compound  space group  case  functional  remark  result  measured
AgCu6  Immm  -  DFT-HSE06  -  density of states within about 0.2 eV of the Fermi level 0.247 states/eV per atom  -
monoclinic GeBiSbTe4  C2/m, no. 12  2D sheet, 1-layer  rev-vdW-DF2  -  calculated smallest direct gap 0.957 eV  bulk GeBiSbTe4 (trigonal, R-3m): band gap = 0.2 eV
rhombohedral BaBiO3  R-3  Sr substituting for Bi (site 2 of 2), 1 in 8  DFT-r2SCAN  -  substitution energy -3.3 eV  -
cubic manganese hexafluorotitanate (MnTiF6)  Fm-3m, no. 225  -  HISS  -  largest spin moment on one atom 4.493 μB  -
triclinic CuZn2P2O8  P-1, no. 2  -  r2SCAN+D4  -  largest spin moment on one atom 0.703 μB  -
orthorhombic CuInHfO4  Pmc2_1, no. 26  -  SG4  -  density of states within about 0.4 eV of the Fermi level 0.198 states/eV per atom  -
tetragonal CoNi5  P4/mmm, no. 123  (110) facet, 5.2 Å thin film  DFT-r2SCAN  doubtful  density of states within about 0.2 eV of the Fermi level 1.236 states/eV per atom; spin polarisation near the Fermi level -74.36 %  -
orthorhombic sodium lanthanum titanate (NaLaTi2O6)  Pmn2_1, no. 31  neutral Li at an interstitial site (Li_i), 40 atoms per supercell  DFT-PBEsol  -  calculated widest gap near the Fermi level 2.327 eV; calculated gap between filled and empty levels 0.000 eV  -